Calculated properties

TiRh in P4/mmm, +3% uniaxial strain along [001] by r²SCAN => avg. Fermi velocity vF 3.728 10⁵ m/s, strain energy 6.491 meV per atom, σ (uniaxial, tension positive) 5.452 GPa
magnesium cadmium fluoride (Mg3CdF8) in Cmmm, orthorhombic, +3% biaxial strain in the (100) plane, other dimensions held by r²SCAN => me* 0.59 m0
gold indium selenide (AuInSe2) in R-3m, rhombohedral by vdW-DF2 => E_form -0.3 eV per atom
intermetallic RuCo3 in P-6m2, hexagonal by PET-OMat-S (machine-learned potential) => E_form 0.1 eV per atom
magnesium lead tin selenide (MgPbSn2Se4) in P2/m, monoclinic, +1.8% shear strain between [100] and [010] by LDA => strain energy 0.776 meV per atom, shearing stress 0.547 GPa
polar orthorhombic zirconia, +1.5% biaxial strain in the (010) plane by r²SCAN (remark: doubtful) => me* 1.30 m0
Na4CdAs2 in R-3m, -1.2% biaxial strain in the (0001) plane by HSE06 => lattice parameter along the a axis 5.074 Å, c lattice constant 26.49 Å, theoretical density 2.987 g cm⁻³, average nearest-neighbor distance 2.772 Å, distance from arsenic to the closest atom in its first coordination shell 2.492 Å, distance from As to its farthest first-shell neighbor 2.492 Å
intermetallic RbNaPb2Bi2 in P3m1, trigonal by PBEsol => isotropic shear modulus μ (Hill approximation) 9.19 GPa, VRH Young's modulus 23.88 GPa, elastic modulus C11 35.24 GPa, elastic modulus C12 17.69 GPa, elastic modulus C13 14.25 GPa, elastic modulus C33 22.08 GPa